According to PET-OMAD-S (machine-learned potential), Ta₃WC₄ (#12) (-1.5% biaxial strain parallel to (001)) has a cell volume per atom of 10.6 Å³/atom.